Calculations on Zr on Hf's site next to a vacancy of O in monoclinic HfO2 (space group P21/c) (charge -1, spin 1/2, on the O site with 4 Hf at a mean 2.20 Å, about C1 symmetry, nucleus: Zr with 6 O at 2.12 to 2.28 Å, part of the defect and with the most spin) with DD-PBE0 on HSE06 geometries (remark: hardly checked against measurements for such a metal; the orbital term is left out, and may be large; the isotropic part lacks core polarization) yield an axial ⁹¹Zr hyperfine coupling b (A∥ = a + 2b) of -11.3 MHz.
With r2SCAN+rVV10, we obtain for the reaction InCH3(g) + H* → InH(CH3)* (insertion in a surface bond) at a surface N atom on H-terminated InN(000-1) (H on three top atoms in four, 1.30 nm² cell) (remark: not checked against measurements) an activation barrier (from the adsorbed state) of 1.63 eV, a transition-state energy (relative to the separated reactants) of 0.15 eV and a reverse barrier of 1.06 eV.